Q: What does GAM give for BiAlF6 in R-3 (remark: doubtful: it includes the strain energy of another functional's geometry)?
A: The ΔE_f is -2.98 eV per atom.

Q: What does r2SCAN0 give for RbLiWO4 in I-4 (-2.4% uniaxial strain along [001])?
A: The computed bandgap energy is 7.66 eV.

Q: What does PET-OMat-S (machine-learned potential) give for LiSrBi in P4/nmm?
A: The bulk modulus B is 29 GPa.

Task: estimate the MACE-MPA-0 (machine-learned potential) result for AuInI4 in I-4.
Answer: Voigt–Reuss–Hill shear modulus 1.10 GPa, isotropic Young's modulus in the Voigt–Reuss–Hill (VRH) scheme 2.91 GPa, elastic stiffness c11 4.67 GPa, elastic stiffness c12 0.60 GPa, elastic stiffness c13 4.52 GPa and elastic stiffness c33 9.41 GPa